{"compound": "dhcp Al(0001) surface", "system": "film 4.7 angstroms in thickness", "method": "r2SCAN meta-GGA", "work function [eV]": 4.22, "lab value": "Al (phase not stated): work function 4.28 eV (polycrystal or average over low-index faces)"}